DFT results

## Si(111) with one H on each top Si atom, etch step H2O2(g) → H2O (near the surface, with no covalent bond to it) + O (on its neighbour Si and the site's own Si), with the surface's Si-Si (the named bond) parted (the first reaction of H2O2 near the Si-Si back bond of (*Si)3SiH), simulation cell with a 1.15 nm² cross-section parallel to the surface
RPBE//r²SCAN+rVV10 results
remark: not checked against measurements
E_ads before reaction (negative = bound): 0.16 eV
reaction energy from the separated reactants to the product: -3.65 eV